DFT results

| Compound | Space group | Case | Functional | Remark | ΔE_f [eV atom⁻¹] |
|---|---|---|---|---|---|
| ordered Sc₀.₇₅Ga₀.₂₅N | R3̄m | - | PBE | doubtful: it includes the strain energy of another functional's geometry | -1.65 |
| BiSbI₆ | - | free-standing 2D crystal | PBEsol | - | -0.63 |